compound	functional	remark	−ΔE_ads at the most stable site, relative to the free atom [eV]	ΔE_TS for atom permeation, referenced to the gas-phase atom [eV]	energy at the most stable site relative to an adatom on the pristine sheet [eV]	E_TS for penetration vs. adatom on the pristine sheet [eV]
single Pb atom on freestanding 1H-WS2 monolayer with two adjacent S column vacancies (four S atoms missing)	HSE06+rVV10 on r²SCAN+rVV10 geometries	the same calculation in r2SCAN+rVV10 missed its lab check	3.63	0.27	-2.68	1.22
one Hf atom on free-standing graphene with a trivacancy	rev-vdW-DF2 on r²SCAN+rVV10 geometries	the same calculation in r2SCAN+rVV10 missed its lab check	9.04	-8.97	-7.42	-7.35